DFT results

We ran MGGAC on tetragonal Al3IrLa (space group No. 107) and found that its DOS near EF (about ±0.2 eV) is 0.561 states/eV per atom.

When rhombohedral BiY3C6N12 (space group No. 146) is calculated with MACE-MPA-0 (machine-learned potential), the formation energy from the elements is -0.65 eV/atom.

When the (110) surface of ScRhCuAl (space group F-43m) (10.9 Å film) is calculated with HISS, the DOS near EF (about ±0.2 eV) is 0.451 states/eV per atom.

We ran DFT-HSE06 on rhombohedral GdRbSe2 (space group No. 166) and found that its computed energy band gap is 2.49 eV.

We ran r2SCAN+rVV10 on hexagonal HCoOCl (space group No. 186) and found that its largest single-site spin moment (m_max) is 2.631 Bohr magnetons.

When the tetragonal WTi2Si2(101) surface (space group No. 127) (10.6 Å thick film) is calculated with DFT-HSE06, the computed energy band gap is 0.00 eV.

When the layered perovskite distrontium ruthenate(001) surface (19.0 Å thick film) is calculated with DFT-PBEsol, the DOS near EF (about ±0.2 eV) is 0.491 states/eV per atom.

We ran DFT-PBEsol on monoclinic La2NSeF (space group No. 12) and found that its CBM effective mass is 0.85 mₑ.

When Sc4PTeS2 (space group Imma) is calculated with DFT-r2SCAN, the DOS near EF (about ±0.4 eV) is 0.495 states/eV per atom.

When a cadmium substitutional on gold (8-fold site) in tetragonal Au3NbZr4 (space group No. 123) (substituted fraction x = 1/12) is calculated with PET-MAD-S 1.6 (machine-learned potential), the substitutional energy is 0.97 eV.

We ran r2SCAN+rVV10 on monoclinic tungsten difluoride dioxide (space group No. 9) and found that its volume per atom is 12.3 Å3/atom.

We ran SevenNet-0 (machine-learned potential) on hexagonal ZnPtHf (space group No. 189) and found that its elastic tensor component C44 is 25.37 GPa and its VRH Poisson's ratio is 0.448.

When the orthorhombic Pd2SrSb(010) surface (space group No. 62) (10.6 Å thick film) is calculated with DFT-HSE06, the DOS near EF (about ±0.2 eV) is 0.233 states/eV per atom.

We ran PBEsol+DMFT on a silicon substitutional on aluminum in rhombohedral chromium aluminum carbide (space group No. 166) (substituted fraction x = 1/7) and found that its largest long-lived d-shell local moment in the paramagnetic state is 0.548 Bohr magnetons and its max. instantaneous d moment is 1.969 Bohr magnetons.

We ran PET-OMAD-S (machine-learned potential) on Ta8Ga2AlGeC4 (space group Imm2) and found that its formation energy from the elements is -0.57 eV/atom.

When rhombohedral AlZnPdBa (space group No. 160) is calculated with DFT-PBEsol, the DOS near EF (about ±0.2 eV) is 0.726 states/eV per atom, the mean Fermi velocity ⟨vF⟩ is 4.906 10⁵ m/s, the shear modulus (VRH average) is 19.72 GPa, the modulus of elasticity (Hill average) is 52.70 GPa, the elastic tensor component C11 is 122.3 GPa and the elastic tensor component C12 is 49.00 GPa.

We ran DFT-HSE06 on the tetragonal In2KClBr2(110) surface (space group No. 139) (9.6 Å thick film) and found that its ionization energy is 4.88 eV.

When the tetragonal Au5MgSr(100) surface (space group No. 119) (7.1 Å thick film) is calculated with DFT-r2SCAN, the DOS near EF (about ±0.2 eV) is 0.316 states/eV per atom.

When InAl5Sb6 (space group Pm) is calculated with LAK, the computed largest eigenvalue gap in the neighborhood of the Fermi level is 1.371 eV and the computed occupied-unoccupied gap is 1.371 eV.

When the rhombohedral BiSc6O12(10-11) surface (space group No. 148) (11.9 Å thick film) is calculated with DFT-r2SCAN, the DOS near EF (about ±0.2 eV) is 0.444 states/eV per atom.

We ran PET-MAD-S 1.6 (machine-learned potential) on hexagonal Mo3W4C7 (space group No. 187) and found that its formation energy from the elements is -0.21 eV/atom.

When the (110) surface of FeCuO (space group P4/nmm) (8.0 Å film) is calculated with DFT-PBEsol (remark: not the ground state), the magnetization M is 1.19 μB/atom.

We ran DFT-r2SCAN on monoclinic Pb2Ta2Se3S (space group No. 8) and found that its theoretical density is 9.089 g/cm3, its ⟨dNN⟩ is 2.642 angstrom, its unit-cell parameter a is 37.71 angstrom, its lattice constant b is 3.444 angstrom, its unit-cell parameter c is 5.957 angstrom and its cell angle beta (conventional cell) is 99.09 °.

When tetragonal Ti2ZrHfN4 (space group No. 99) is calculated with DFT-HSE06 (remark: doubtful: it includes the strain energy of another functional's geometry), the formation energy from the elements is -1.77 eV/atom.

When the (100) surface of V2AgO6 (space group P-1) (3.5 Å film) is calculated with DFT-PBEsol (remark: doubtful), the largest single-site spin moment (m_max) is 0.208 Bohr magnetons.

When the (110) surface of LaTaN2O (space group Pmc21) (9.9 Å film) is calculated with HISS, the ionization energy is 6.53 eV.

When Sn substituting for Pb (5-fold site) in Cs3NaPb4 (space group P21/m) (1 in 16) is calculated with DFT-HSE06, the computed largest eigenvalue gap in the neighborhood of the Fermi level is 0.942 eV and the computed occupied-unoccupied gap is 0.942 eV.

When the (10-10) surface of Ca3PdIn3Ge2 (space group P-62m) (18.9 Å film) is calculated with DFT-r2SCAN, the work function Φ is 3.23 eV.

When the tetragonal Ru5ZrSc4(110) surface (space group No. 123) (9.0 Å thick film) is calculated with DFT-r2SCAN, the ⟨dNN⟩ is 2.704 angstrom, the film thickness t from the outermost nuclear positions is 6.806 angstrom and the min. internuclear distance is 2.672 angstrom.

When the hexagonal Co3Ta(0001) surface (space group No. 194) (10.3 Å thick film) is calculated with HSE03, the computed energy band gap is 0.00 eV.

When a silver substitutional on manganese in B2 PdMn (25% Ag substitution) is calculated with DFT-r2SCAN (remark: not the ground state), the unit-cell parameter a is 3.133 angstrom, the doped-site bond distance d_avg, averaged over the 8 nearest neighbours is 2.713 angstrom and the change in average atomic volume is 2.249 %.

We ran HSE03 on the trigonal Al3InAs2Sb2(11-20) surface (space group No. 156) (6.4 Å thick film) (remark: doubtful: it includes the strain energy of another functional's geometry) and found that its E_surf is 0.50 J m⁻².